First-principles data

- antipolar o-HfO2 (Pbca) with 6.25% of cation sites occupied by Sc and 3.12% by Mo, fully relaxed Hf29Sc2MoO64 supercell, one special quasi-random structure: r²SCAN+rVV10 average AIM (Bader) charge of Sc 2.14 e, average AIM (Bader) charge of Hf 2.73 e, average AIM (Bader) charge of Mo 2.86 e, average AIM (Bader) charge of O -1.35 e
- (Sc, W) co-doped monoclinic HfO2 (P21/c) with 12.5% Sc and 6.25% W on the cation sites, fully relaxed Hf26Sc4W2O64 supercell, one special quasi-random structure: r²SCAN+rVV10 average AIM (Bader) charge of Sc 2.12 e, average AIM (Bader) charge of Hf 2.72 e, average AIM (Bader) charge of W 3.13 e, average AIM (Bader) charge of O -1.33 e
- polar orthorhombic (Pca21) ZrO2 with Sc on 6.25% of the cation sites and W on 3.12% of the cation sites, fully relaxed Zr29Sc2WO64 supercell, one special quasi-random structure: r²SCAN+rVV10 average AIM (Bader) charge of Sc 2.14 e, average AIM (Bader) charge of Zr 2.69 e, average AIM (Bader) charge of W 3.14 e, average AIM (Bader) charge of O -1.33 e